Calculated properties

| Compound | Symmetry | Case | Method | Refractive index n at 589 nm (below the direct band gap) | Birefringence at 589 nm (if below the direct band gap) |
|---|---|---|---|---|---|
| Ca<sub>4</sub>NCl<sub>5</sub> | C2/m | gap: HSE06, wavelength: 589, thickness: 500 | r2SCAN with independent particles and HSE06's gap, at 589 nm | 1.86 | 0.027 |
| Mg<sub>4</sub>Hg<sub>4</sub>Si<sub>8</sub>P<sub>15</sub>N | P1 | gap: own, wavelength: 589, thickness: 500 | r2SCAN with independent particles and r2SCANh's gap, at 589 nm | 3.41 | 0.125 |